Simulation summary

Formula	Space group	System	Functional	Remark	Result
Si(100)-(2×1) with every dimer capped by one OH and one H, the OH groups aligned on one side of the row	-	F atom (bonded to Ta; F-Ta 1.90 Å; one of 4 alike) of intact adsorbed TaF5, coverage 0.85 per nm²	r²SCAN on r²SCAN+rVV10 geometries	the surface is metastable, as it has a lower form	Bader atomic charge q(F) in the electronic ground state -0.69 e; final-state Bader charge of F, including the core-hole charge 0.03 e; adsorbate Bader electron gain in the core-hole state (overstates charge transfer) 0.09; CLS_max − CLS_min for F 1s over like atoms (initial state) 0.14 eV
TiRu	Pm-3m	F interstitial, most stable site, F next to 2 Ru and 4 Ti	r2SCAN meta-GGA	-	net Bader charge of fluorine -0.82 e; Bader atomic volume of fluorine 7.7 Å³